## orthorhombic MgNi₂O₃(O₂) [Cmcm]
r²SCAN+U results
heat of formation: -1.21 eV per atom

## orthorhombic Sc₅TiCu₆ [Immm]
DFT-r2SCAN results
heat of formation: -0.22 eV per atom

## orthorhombic Ba₂Si₅N₈ [Pmn2₁]
DFT-r2SCAN results
heat of formation: -1.37 eV per atom

## monoclinic NbSe₂I₂ [C2/m]
r²SCAN+rVV10 results
heat of formation: -0.68 eV per atom